La-Bi compound La2Bi (#139) / r²SCAN / volume per atom 34 A^3/atom